* MgHf2Os (space group Fm-3m): r²SCAN shear modulus G 68 GPa, modulus of elasticity 177 GPa
* BaCu2Se2(100) (Pnma) covered by VN(100) (Fm-3m): r²SCAN+rVV10 with HSE06 band edges (remark: this method failed a lab check: a barrier's change between two metals on one substrate) electron barrier height 0.752 eV, hole barrier height 0.938 eV
* I4/mmm In(110) on P43212 ZnP2(001): r²SCAN+rVV10 (remark: this method failed a lab check: work of separation) ideal work of separation 0.742 J m⁻²
* Na7CuTe2O10 (space group P-1), partner: Ag(001): r²SCAN+rVV10 DFT (r2SCAN+rVV10) work of adhesion to the silver (001) surface 0.82 J m⁻², wetting ratio with the silver (001) surface calculated using r2SCAN with the rVV10 van der Waals correction 0.32, Ag(001) interface energy σ_int from r2SCAN+rVV10 1.21 J m⁻²